Calculated properties

According to DFT-LDA, TaSi4C5 in P3m1, #156 has a density of states N(E) averaged over approximately E_F ± 0.2 eV of 0.286 states/eV per atom.

According to r2SCAN+rVV10, ScNbMoGa in P4mm (+0.5% biaxial strain in the (110) plane) has a density of states N(E) averaged over approximately E_F ± 0.2 eV of 0.660 states/eV per atom, an average Fermi velocity of 3.341 10⁵ m/s, an energy relative to the unstrained structure of 0.529 meV atom⁻¹ and an average in-plane stress (tensile positive) of 1.012 GPa.